## Cd3ZnS4 [Pmm2, no. 25]
MACE-MPA-0 (machine-learned potential) results
energy of formation: -0.7 eV per atom